Compound & Symmetry & System & Functional & Remark & Result \\
\hline
Sc3MgCd4 & #139 & - & r²SCAN & - & magnetic moment 0.0 μB per atom \\
orthorhombic MnCoSi & Pnma & - & the RPA on formation and cohesion (on r2SCAN's orbitals) & from α-Mn and ferromagnetic hcp Co & compound formation energy from RPA total energies -0.403 eV atom⁻¹ \\
CrVO4-type VPO4 & - & - & DFT (HSE06) & - & HSE06 starting-point band gap for G0W0 3.19 eV \\
Li2Mo3S4 & P1 & - & HSE & - & computed smallest valence-to-conduction band separation at the same k-point 2.29 eV \\
Ti5NbC5 & #12 & - & r²SCAN & - & density 5.25 g/cm³; formation energy ΔE_cp relative to the most competing phases 32 meV per atom; cohesion energy 7.08 eV atom⁻¹; electronic density of states at the Fermi level N(E_F) 0.34 per eV per atom \\
FeCo7 & #229 & - & r²SCAN & - & G-modulus 108 GPa; modulus of elasticity 275 GPa \\
Mg3Al2Se6 & #166 & - & HSE & - & computed smallest valence-to-conduction band separation at the same k-point 2.13 eV \\
Sr3CrN3 & P63/m & - & PBEsol+DMFT at 600 K & - & minimum of the magnetic-ion character at the VBM and at the CBM (DMFT, 0 if gapless or if the gap is set by a wide band) 0.00 % \\
Ti3Rh2In3 & P-62m & - & r²SCAN & - & formation energy -0.6 eV atom⁻¹ \\
CsVN2 & #227 & - & HSE & - & computed band gap 1.3 eV \\
CaNi4O8 & #166 & - & PBEsol+DMFT at 600 K & - & minimum of the magnetic-ion character at the VBM and at the CBM (DMFT, 0 if gapless or if the gap is set by a wide band) 0.00 % \\
TaNi9Sb2 & #123 & - & derived from the RPA on the volume (on r2SCAN's orbitals) & - & density calculated in the random-phase approximation 10.41 g/cm³ \\
LiSrRhF6 & #149 & - & AFQMC on cohesion (with the RPA's size correction) & - & auxiliary-field QMC cohesive energy E_coh 4.46 eV atom⁻¹; relative correlation contribution to the cohesive energy 31 % \\
MgV3O7 & #62 & - & r2SCAN+U & the magnetic order is undecided & maximum local magnetic moment 0.72 μ_B; spontaneous magnetization 0.00 T; E(lowest non-FM order) − E(FM) 0.0 meV per magnetic atom \\
Ta4Fe3 & P6/mmm & (10-12) surface & r²SCAN & - & E_vac − E_F 4.2 eV \\
NiAs-type ScTe & - & - & GGA-PBEsol & - & volume 25 A^3/atom \\